Q: What does r²SCAN give for B4 Re4 Ta7 (Immm, orthorhombic)?
A: The B0 is 306 GPa.